Computed values

AgAl(100) (space group P4/mmm, No. 123) (12.8 Å film) was studied in hybrid DFT (HSE06) (remark: doubtful: it includes the strain energy of another functional's geometry), where its surface energy equals 0.9 J/m^2. MoZn$_{3}$(111) (space group Pm$\bar{3}$m, No. 221) (8.8 Å film) was studied in MS1 (remark: doubtful: it includes the strain energy of another functional's geometry), where its surface energy equals 2.0 J/m^2. Within r2SCAN+SOC, Hf$_{6}$ZnSn$_{2}$(10$\bar{1}$0) (space group P$\bar{6}$2m, No. 189) (13.2 Å film) (remark: doubtful: it includes the strain energy of another functional's geometry) is found to have a surface energy of 1.9 J/m^2. Within DFT (r2SCAN), the (110) surface of Hf4Mn (space group I4/m) (10.9 Å film) is found to have a surface energy of 1.7 J/m^2. δ′-dititanium nitride(101) (7.4 Å film) was studied in DFT-PBEsol, where its surface energy equals 2.7 J/m^2. Within hybrid DFT (HSE06), the (010) surface of Ta3MoAs3P (space group Cm) (6.7 Å film) (remark: doubtful: it includes the strain energy of another functional's geometry) is found to have a surface energy of 2.5 J/m^2. matlockite-type BaFI(100) (11.5 Å film) was studied in PBEsol+D3, where its surface energy equals 0.5 J/m^2. Ba$_{6}$NO$_{3}$F$_{2}$(010) (space group C2/m, No. 12) (11.7 Å film) was studied in SevenNet-0 (machine-learned potential), where its surface energy equals 0.2 J/m^2. RbLiZnO$_{2}$(100) (space group C2/m, No. 12) (14.3 Å film) was studied in DFT (r2SCAN), where its surface energy equals 0.6 J/m^2. MgYGe(001) (space group I4/mmm, No. 139) (15.1 Å film) was studied in DFT-PBEsol, where its surface energy equals 1.0 J/m^2. orthorhombic perovskite calcium hafnium sulfide(100) (3.5 Å film) was studied in DFT-PBEsol, where its surface energy equals 1.1 J/m^2. Within DFT (r2SCAN), lithium zirconium oxide(100) (space group Cmmm, No. 65) (8.4 Å film) is found to have a surface energy of 0.9 J/m^2. NpS$_{2}$(001) (space group P4/nmm, No. 129) (7.5 Å film) was studied in PET-OMat-S (machine-learned potential), where its surface energy equals 0.5 J/m^2. Mo$_{2}$GaC(11$\bar{2}$0) (space group R3m, No. 160) (9.0 Å film) was studied in r2SCAN+D3(BJ)+SOC (remark: doubtful: it includes the strain energy of another functional's geometry), where its surface energy equals 2.7 J/m^2. The (001) surface of HfGe (space group Cmcm) (9.6 Å film) was studied in DFT (r2SCAN), where its surface energy equals 1.5 J/m^2. The (10-10) surface of Ti6SnSb2 (space group P-62m) (18.6 Å film) was studied in PET-OMAD-S (machine-learned potential), where its surface energy equals 1.6 J/m^2. Within DFT-PBEsol, CeCuOS(100) (space group P4/nmm, No. 129) (3.8 Å film) is found to have a surface energy of 0.9 J/m^2. Within r2SCAN+D3(BJ), AgCuAl(100) (space group I4mm, No. 107) (7.8 Å film) (remark: doubtful: it includes the strain energy of another functional's geometry) is found to have a surface energy of 1.8 J/m^2. Within DFT (r2SCAN), HfInSe$_{2}$(11$\bar{2}$0) (space group R3m, No. 160) (5.4 Å film) (remark: doubtful: it includes the strain energy of another functional's geometry) is found to have a surface energy of 0.6 J/m^2. Rb$_{2}$CdSnTe$_{4}$(100) (space group I$\bar{4}$2m, No. 121) (8.8 Å film) was studied in DFT-PBEsol, where its surface energy equals 0.2 J/m^2. Within r2SCAN+SOC, Ti$_{2}$Pt$_{2}$Pd(100) (space group P4/mbm, No. 127) (3.6 Å film) (remark: doubtful: it includes the strain energy of another functional's geometry) is found to have a surface energy of 1.9 J/m^2. RbKSc$_{2}$As$_{2}$O(100) (space group I4mm, No. 107) (4.3 Å film) was studied in DFT (r2SCAN), where its surface energy equals 0.7 J/m^2. Within hybrid DFT (HSE06), the (10-10) surface of Ti5In (space group P-62m) (4.4 Å film) (remark: doubtful: it includes the strain energy of another functional's geometry) is found to have a surface energy of 2.3 J/m^2. Within rev-vdW-DF2, BaBi$_{3}$(111) (space group Pm$\bar{3}$m, No. 221) (11.7 Å film) (remark: doubtful: it includes the strain energy of another functional's geometry) is found to have a surface energy of 0.5 J/m^2. CoNi$_{2}$Zn(11$\bar{2}$0) (space group R$\bar{3}$m, No. 166) (3.8 Å film) was studied in MACE-MPA-0 (machine-learned potential), where its surface energy equals 2.0 J/m^2. Pd$_{6}$Au$_{5}$Al(001) (space group Immm, No. 71) (6.2 Å film) was studied in hybrid DFT (HSE06) (remark: doubtful: it includes the strain energy of another functional's geometry), where its surface energy equals 1.1 J/m^2. Within DFT (r2SCAN), Mg$_{5}$Sc$_{4}$(100) (space group I4/mmm, No. 139) (9.4 Å film) is found to have a surface energy of 1.1 J/m^2. inverse perovskite Ba$_{3}$GeO(100) (space group Pnma, No. 62) (15.1 Å film) was studied in MACE-MPA-0 (machine-learned potential), where its surface energy equals 0.3 J/m^2. Within r2SCAN+rVV10, ThCr2Si2-type BaRu$_{2}$As$_{2}$(101) (7.8 Å film) (remark: doubtful: it includes the strain energy of another functional's geometry) is found to have a surface energy of 1.5 J/m^2. Within optB88-vdW, Fe$_{4}$Co(010) (space group Fmmm, No. 69) (4.0 Å film) (remark: doubtful: it includes the strain energy of another functional's geometry) is found to have a surface energy of 2.8 J/m^2. Within SG4, the (010) surface of Y3FeAg (space group P21/m) (3.8 Å film) (remark: doubtful: it includes the strain energy of another functional's geometry) is found to have a surface energy of 1.2 J/m^2. Within DFT (LDA), Zr$_{2}$Ge(10$\bar{1}$0) (space group P$\bar{6}$2m, No. 189) (6.4 Å film) (remark: doubtful: it includes the strain energy of another functional's geometry) is found to have a surface energy of 2.2 J/m^2.